DFT results

crystal  system  theory  remark  result
gas-phase dissociative electron attachment e⁻ + HfCp2Me → HfCpMe⁻ + Cp  -  r2SCAN-D4//ωB97X-D3(BJ)  not checked against measurements  thermodynamic threshold energy at 0 K 4.18 eV
aqueous Si–N bond hydrolysis in the silicon nitride model cluster Si(NH2)3-NH2 with assistance from H2PO4⁻  3 further explicit waters, etchant at 1 mol/L, associative path  ωB97M-V/SMD//B3LYP-D4  this method missed its lab check  Gibbs energy of the seventh transition state relative to the separated reactants (Si-N breaks, 25 °C) -17.5 kJ/mol; ΔG of the product complex vs. separated reactants (25 °C) -78.1 kJ/mol
B2 AlRu  Ge-for-Al substitution  RPBE  not checked against measurements  isotropic elastic dipole (positive for lattice expansion) 0.2 eV
aqueous-phase scission of the Si-O linkage by OH⁻ in the Si(CH3)2(OH)-OSiH3 cluster representing an organosilicate low-κ dielectric  3 further explicit waters, etchant at 1 mol/L, associative path  ωB97M-V/SMD//B3LYP-D4  this method missed its lab check  electronic energy ΔE of the prereaction complex referenced to the free reactants -67.6 kJ/mol; electronic energy ΔE of the first TS (formation of the silicon-oxygen bond) with the isolated reactants as zero -11.4 kJ/mol; electronic energy ΔE of the addition intermediate referenced to the free reactants -36.5 kJ/mol; relative electronic energy of TS2 (Si-O scission, separated reactants as zero) -27.4 kJ/mol; Eel(product complex) − Eel(separated reactants) -74.5 kJ/mol